DFT results

HgSbO2F in P21/m, No. 11; LDA; hole mass (harmonic mean over directions) 1.113 m_e
K2HgSe in Fm-3m, No. 225; WC; hole mass (harmonic mean over directions) 0.597 m_e
PdTl2Br6 in Fm-3m, No. 225; r2SCAN+SOC; hole mass (harmonic mean over directions) 1.178 m_e
Li2CdSnBr6 in R3, No. 146; PBEsol; hole mass (harmonic mean over directions) 1.882 m_e; shear modulus (Hill average) 9.89 GPa; Young's modulus (Hill average) 26.28 GPa; elastic constant C11 39.09 GPa; elastic constant C12 20.03 GPa